First-principles data

Crystal  Symmetry  Method  Result
Fe7Ni3  P4/mmm  r2SCAN  calculated electronic band gap 0.00 eV
Mn₃FeSi₄ (01-12)  R3, no. 146  r2SCAN  specific surface energy 1.86 J m⁻²